{"formula": "extra O atom at an interstitial site near the amorphous HfO₂/amorphous Al₂O₃ interface", "case": "1.7 Å into the amorphous Al2O3 from interface 1, bonded to 2 Al + 1 Hf at charge +2, bonded to 3 Al at charge -2", "xc": "HISS", "remark": "one site in one model; shallow levels aren't counted; includes a wider rearrangement of the stack; the defect moves or rebonds away from this site; its depth differs with its charge", "most stable defect charge state with the Fermi energy at the amorphous HfO₂ valence-band edge [e]": 2, "stable defect charge for the Fermi level at the bottom of the conduction band of amorphous HfO₂ [e]": -2}
{"formula": "the reaction HCOOH* → HCO* + OH* on Rh(211) precovered with 5.6 Cl per nm²", "case": "1.07 nm² cell", "xc": "r2SCAN+rVV10//rev-vdW-DF2", "remark": "not checked against measurements; the slab's lower magnetic state isn't used", "ΔE_rxn (species adsorbed separately) [eV]": 0.24}
{"formula": "Cl-covered Si₀.₅Ge₀.₅(100)(2×1) (two Cl per dimer, one on each atom)", "case": "recoil ejection of SiCl from the surface, kick 25° from the outward normal at a random open azimuth to the group SiCl as a whole, which has 3 Si-Ge bonds to the surface and whose Si lies 2.03 Å below the highest atom, 1.22 nm² cell at 0 K, one trajectory after a recoil of 7.851 eV", "xc": "r2SCAN molecular dynamics", "potential energy change ΔV at 135.42 fs along the trajectory [eV]": 5.47, "potential energy change ΔV at 165.8 fs along the trajectory [eV]": 5.55, "potential energy change ΔV at 200.35 fs along the trajectory [eV]": 5.68, "potential energy change ΔV at 235.75 fs along the trajectory [eV]": 5.52}
{"formula": "missing O atom with 2 Y in place of 2 of its Hf neighbours near the interface of monoclinic HfO₂(001) on amorphous SiO₂", "case": "0.7 Å into the monoclinic HfO2 from interface 1", "xc": "HISS", "remark": "one site in one model; the same calculation in HSE06 missed its lab check", "CTL (0/-1) relative to the m-HfO₂ VBM [eV]": 5.81}